Simulation summary

3C-SiC, zirconium dopant on a silicon site, neutral, defect concentration 1 × 10²⁰ cm⁻³ by r2SCAN + T-matrix and Boltzmann transport (remark: this method missed its lab check; may not be converged in the phonon mesh) → κ_ph at T = 200 K 284 W m-1 K-1, κ_ph at T = 400 K 168 W m-1 K-1, κ_ph at T = 600 K 121 W m-1 K-1